At the RPBE ΔSCF on r2SCAN+rVV10 geometries level, a surface Ta atom (bonded to H and 10 Ta, and to C and Al of the adsorbate; 0.1 Å above the adsorbate-free surface's top heavy atom) beside reacted AlMe3 (split into C2H5Al (on Ta), H (on Ta) and CH3 (on Ta)) on bare (110)-oriented tantalum surface (θ = 0.81 nm⁻²) (remark: its lab check passed, but had no case like this; other products may be lower) shows a Ta 4f7/2 core-level binding energy (CLBE, Fermi-level reference, aligned to one measured peak) of 22.23 eV and an EB(Ta 4f7/2) − EB(substrate Ta 4f7/2) of 0.66 eV.